{"formula": "Cu3AgCd2Si2S4Te4", "sg": "C2", "xc": "HSE", "mixing energy relative to Cu2CdSiS2Te2 and Ag2CdSiS2Te2 in the Fmm2 structure [meV per atom]": 4.215}